First-principles data

compound  space group  functional  result
AgCo4  R-3m  HSE  N(E) within ~0.2 eV of EF 0.464 states/eV per atom; spin polarization near the Fermi level -55.94 %; largest on-site spin moment 2.091 Bohr magnetons
Sb3GaN4  P3m1  HSE  computed bandgap energy 0.84 eV
Mg2ZrTaN4  P2/m  r²SCAN+SOC  N(E) within ~0.4 eV of EF 0.202 states/eV per atom
AlGaHf6  P-6m2  GGA-PBEsol  E_form -0.25 eV per atom